CsCaHfNbO6 in F-43m; DFT-PBEsol; ρ_calc 6.578 g/cm3; average nearest-neighbor distance 2.185 Å; lattice parameter along the a axis 8.172 Å; mean bond length between the Cs site and its 12 nearest neighbours 2.889 Å